DFT results

Calculations on the Ga–B complex (Ga(Al)–B(Al)) in wurtzite aluminum nitride (P6₃mc) (charge +1, spin 1/2, about C1 symmetry, nucleus: Al with 4 N at 1.86 to 1.88 Å, 1.88 Å from the atom with the most spin, the lower in isotropic coupling's size of 2 such) with r2SCAN on HSE06 geometries (remark: the sign means little, as η is near 1) yield a ²⁷Al quadrupolar coupling constant of 3.09 MHz.
Calculations on the vacancy–Zn complex (V(Al)–Zn(Al)) in α-alumina (R3̄c) (charge -2, spin 1, about C1 symmetry, nucleus: Al with 6 O at 1.80 to 2.06 Å, 1.87 Å from the atom with the most spin) with DD-PBE0 on HSE06 geometries yield a ²⁷Al quadrupolar coupling constant of 2.09 MHz and a ∫(ρ↑ − ρ↓) dV over the atom's Voronoi cell of -0.005 electrons.